Task: estimate the r2SCAN+rVV10 with HSE06 band edges result for TiAl(101)/TeO2(110), fit 3 (remark: this method failed a lab check: a barrier's change between two metals on one substrate).
Answer: electron barrier 2.43 eV and hole barrier 1.69 eV

Task: estimate the r2SCAN+rVV10 with HSE06 band edges result for the SiO2(100) (I-42d)/MnS(100) interface.
Answer: valence offset (film less substrate) -3.61 eV and conduction offset (film less substrate) 1.40 eV

Q: What does r2SCAN+rVV10 give for Cmcm BaZnOS(110) on R3m RbIO3(11-20)?
A: The work of separation is 0.797 J/m², the shortest distance across is 1.97 Å and the interface dipole is 0.192 eV.

Task: estimate the HSE06 with spin–orbit coupling result for the GaAs/AlGaAs (Al fraction 0.3125) interface, pseudomorphic on GaAs(001).
Answer: electron barrier from the first layer into the second 0.233 eV, hole barrier from the first layer into the second 0.180 eV, calculated first layer's gap 1.30 eV and calculated second layer's gap 1.72 eV

Q: What does r2SCAN+rVV10 with HSE06 band edges give for monolayer GaSe on graphite (remark: this method failed a lab check: a barrier's change between two contacts, against spectra)?
A: The electron barrier is 1.21 eV and the hole barrier is 1.78 eV.

Task: estimate the r2SCAN result for Ti4ScN5 (space group Immm).
Answer: volume 9.8 Å³/atom

Q: What does r2SCAN+rVV10 give for the BAs(100)/CaO(100) interface?
A: The work of separation is 1.59 J/m², the shortest distance across is 1.48 Å and the interface dipole is 3.42 eV.

Q: What does r2SCAN+rVV10 give for Pca21 HfO2(100) on Pnma LaBO3(101)?
A: The work of separation is 1.48 J/m², the shortest distance across is 1.55 Å and the interface dipole is 1.63 eV.

Q: What does r2SCAN+rVV10 give for the Cu(100)/Fe3Si(100) interface?
A: The work of separation is 3.22 J/m², the shortest distance across is 2.38 Å and the contact potential is 0.327 eV.

Q: What does r2SCAN+rVV10 with HSE06 band edges give for HoAs(100)/InGaP2(001) [zincblende (100)] (remark: this method failed a lab check: a barrier's change between two metals on one substrate; 4f levels left out)?
A: The electron barrier is 1.39 eV and the hole barrier is 0.391 eV.

Q: What does r2SCAN+rVV10 give for the Sr2NBr(0001)/CaS(100) interface?
A: The work of separation is 0.249 J/m², the shortest distance across is 2.98 Å and the interface dipole is -0.204 eV.

Task: estimate the r2SCAN+rVV10 result for the Ba4Sb2O(001)/hexagonal BN(0001) interface.
Answer: work of separation 0.325 J/m², shortest distance across 3.35 Å and interface dipole 0.405 eV

Q: What does r2SCAN+rVV10 with HSE06 band edges give for YF3(001) covered by V(110)?
A: The electron barrier is 3.53 eV.

Task: estimate the r2SCAN+rVV10 result for the Cu(100)/Nd2O2Te(103) interface.
Answer: shortest distance across 2.04 Å and interface dipole 1.36 eV

Q: What does r2SCAN give for GaAs(110) with a C49-TiSi2 overlayer?
A: The interface energy is 1.21 J/m².

Q: What does r2SCAN+rVV10 give for I41/amd Sn(100) on Fm-3m La(100), fit 4?
A: The work of separation is 2.12 J/m², the shortest distance across is 3.14 Å and the contact potential is 1.26 eV.

Task: estimate the r2SCAN+rVV10 result for BaSO4(001) covered by Ru(0001).
Answer: spacing 2.35 Å

Task: estimate the r2SCAN+rVV10 with HSE06 band edges result for TiN(100)/Ba2TiO4(001) (remark: this method failed a lab check: a barrier's change between two metals on one substrate).
Answer: electron barrier 1.83 eV and hole barrier 3.93 eV

Q: What does r2SCAN+rVV10 with HSE06 band edges give for the Rb2HgO2(101)/Ga2Se3(010) interface, fit 2?
A: The valence offset (film less substrate) is -0.0780 eV and the conduction offset (film less substrate) is 1.26 eV.

Q: What does r2SCAN+rVV10 with HSE06 band edges give for HfSSe/PtSTe bilayer (remark: this method failed a lab check: barrier for holes)?
A: The hole barrier from the lower sheet into the upper is 1.08 eV.

Task: estimate the r2SCAN+rVV10 with HSE06 band edges result for Pnnm RuP2(010) on I-42d AgAlSe2(103).
Answer: valence offset (film less substrate) 0.566 eV and conduction offset (film less substrate) -0.700 eV

Task: estimate the r2SCAN+rVV10 result for the TaBO4(100)/hexagonal MoS2(0001) interface.
Answer: work of separation 0.444 J/m², shortest distance across 2.84 Å and interface dipole 0.249 eV

Q: What does r2SCAN+rVV10 with HSE06 band edges give for the ZnGa2Te4(100)/GaSb(100) interface?
A: The valence offset (film less substrate) is -0.506 eV and the conduction offset (film less substrate) is 0.418 eV.

Task: estimate the r2SCAN+rVV10 with HSE06 band edges result for P-3m1 CaMg2As2(0001) on I-42d CuGaS2(110).
Answer: valence offset (film less substrate) 0.189 eV and conduction offset (film less substrate) -0.152 eV

Q: What does r2SCAN+rVV10 with HSE06 band edges give for WTeSe/PtSSe bilayer (remark: this method failed a lab check: barrier for holes)?
A: The hole barrier from the lower sheet into the upper is -0.610 eV.

Task: estimate the r2SCAN+rVV10 result for the Cu6Sn5(110)/Ta4AlC3(0001) interface.
Answer: work of separation 3.43 J/m², shortest distance across 2.57 Å and contact potential -0.593 eV

Task: estimate the r2SCAN+rVV10 result for the RbLuS2(10-14)/FeSi2(201) interface.
Answer: work of separation 1.10 J/m², shortest distance across 2.17 Å and interface dipole -1.53 eV

Q: What does r2SCAN+rVV10 give for the monoclinic MoO2(010)/In6WO12(0001) interface (remark: this method failed a lab check: work of separation)?
A: The work of separation is 1.10 J/m².

Q: What does r2SCAN+rVV10 with HSE06 band edges give for Fd-3m Gd2Sn2O7(110) on Cmc21 K2Se3(100) (remark: 4f levels left out)?
A: The valence offset (film less substrate) is -1.77 eV and the conduction offset (film less substrate) is 1.31 eV.

Task: estimate the r2SCAN+rVV10 result for R-3m YOF(0001) on C2/c LaNbO4(110).
Answer: work of separation 0.685 J/m², shortest distance across 2.40 Å and interface dipole 0.703 eV

Task: estimate the r2SCAN with HSE06 band edges result for SbSn/a-Al2O3 (remark: a learned potential made the glass; doubtful).
Answer: hole barrier 4.11 eV

Task: estimate the r2SCAN+rVV10 with HSE06 band edges result for PtTeSe/MoO3 bilayer (remark: unreliable, as it has next to no gap; this method failed a lab check: barrier for holes).
Answer: hole barrier from the lower sheet into the upper -2.71 eV